Compound  Space group  Case  Functional  Total magnetic moment of the cell with one extra Cl atom relative to the pristine cell [μ_B]
monoclinic Hf3C2O  C2/m  interstitial Cl  r2SCAN  0.00